Simulation summary

Ba2S4Ti (space group Pnma) | r2SCAN+rVV10 | density 3.92 g/cm³ | energy above competing phases -5 meV/atom | cohesive energy 5.24 eV/atom